Computed values

Q: What does r2SCAN ΔSCF give for Bi on Sn's site in rutile SnO2 [P42/mnm] (charge +1, atom: O with 2 Sn at 2.09 Å and 1 Bi at 2.10 Å, 2.1 Å from the defect) (remark: such values missed their lab check)?
A: The core-level O 1s binding-energy shift (relative to the perfect crystal) is 0.57 eV, the initial-state part of the O 1s shift (relative to the perfect crystal) is 0.88 eV and the final-state (screening) part of the O 1s shift (relative to the perfect crystal) is -0.31 eV.